interstitial H in amorphous InGaZnO4, charge +1, as a hydroxyl whose O is bonded to Ga at 1.89 Å, In at 2.08 Å, with the next O 1.51 Å from H | DFT-r2SCAN (remark: a learned potential made the glass; this method's wavenumbers just missed their lab check) | O-H stretching frequency in the harmonic approximation 2746 cm^-1 | bond length d(O-H) 1.013 Å | net charge on H by Bader partitioning 0.64 e